PtTeSe [P3m1]
functional: r2SCAN+rVV10
unscreened Drude plasma energy: 3.17 eV
lowest plasmon excitation energy: 20.34 eV
solar energy absorption of an opaque layer: 42 %
T_lum (film thickness 10 nm): 16 %
width of the hyperbolic frequency range: 0.00 eV
average interband contribution to Im(ε) in the 800–2500 nm range: 32